When In at the Sn position (In_Sn) in NiCuSn₄ (space group P4/mmm) (1 in 16) is calculated with r2SCAN, the substitution energy is -0.33 eV.